Calculated properties

* wolframite-type ScTaO4 (P2/c), electrons: r²SCAN with spin–orbit coupling Seebeck coefficient at 900 K and a carrier concentration of 1e+18 cm⁻³ -861 uV/K, Seebeck coefficient at 900 K and a carrier concentration of 1e+19 cm⁻³ -663 uV/K, Seebeck coefficient at 900 K and a carrier concentration of 1e+20 cm⁻³ -465 uV/K, Seebeck coefficient at 900 K and a carrier concentration of 1e+21 cm⁻³ -266 uV/K
* Sr2Sn3O8 (P63mc): DFT (r2SCAN) refractive index n$_⊥$ for polarisation normal to c 1.897, refractive index n$_c$ (E ∥ c) 1.733
* orthorhombic dibarium diphosphate (Ba$_2$P$_2$O$_7$) (Pnma, #62): DFT (r2SCAN) wavenumber of the most intense Raman band 1043 cm⁻¹, percent area of the most intense Raman band 25, Raman scattering efficiency of the most intense mode 38 ×10⁻⁹ per cm per sr, total Raman scattering efficiency 150 ×10⁻⁹ per cm per sr, isotropic average of the electronic dielectric tensor 2.62
* orthorhombic LuSBr (Pmmn, #59), electrons: HSE06 with spin–orbit coupling max. power factor/τ (Seebeck magnitude ≥ 100 μV/K, T = 300 K) 16 ×10¹⁰ W/(m K² s)
* tetragonal cadmium beryllium telluride CdBe$_4$Te$_5$ (I-4m2, #119): r²SCAN+rVV10 maximum phonon wavenumber 518 cm⁻¹, phonon band center 239 cm⁻¹, Debye temperature θ$_D$ from the average phonon frequency 459 K, max. phononic bandgap width 192 cm⁻¹, zero-point vibrational energy 44.5 meV/atom, mass-specific isochoric heat capacity at 298 K 0.274 J/g·K
* orthorhombic strontium iron ruthenium oxide Sr$_4$FeRuO$_8$ (Cmmm, #65), T = 300 K: r²SCAN+U median mean free path Λ of thermal energy carriers 24 nm, median group velocity v$_g$ of the heat carriers 3.3 km/s, median τ of heat-carrying phonons 7.8 ps
* orthorhombic bismuth molybdenum oxide Bi$_2$MoO$_6$ (Pca2$_1$, #29): DFT (r2SCAN) refractive index for polarisation parallel to the a-axis 2.426, refractive index for light polarized along the b axis 2.454, refractive index n$_c$ (E ∥ c) 2.358
* orthorhombic ordered Cd$_{0.75}$Zn$_{0.25}$O (Pmn2$_1$, #31): r²SCAN with spin–orbit coupling (remark: The undoped crystal's own electrons and holes change the coefficient by 10 μV/K or more up to 10¹⁸ per cm³ at 300 K, up to 10¹⁹ at 600 K and up to 10²⁰ at 900 K, and the second set's often at heavier doping and lower temperature too. Those values, of which some even have their sign reversed, hang on the gap, and on giving electrons and holes the same relaxation time. r2SCAN usually makes a gap too narrow. HSE06 gives these bands a gap of 1.29 eV) Seebeck coefficient S (undoped, DOS scattering, 300 K) -369 uV/K, Seebeck coefficient S (undoped, DOS scattering, 600 K) -163 uV/K, Seebeck coefficient S (undoped, DOS scattering, 900 K) -107 uV/K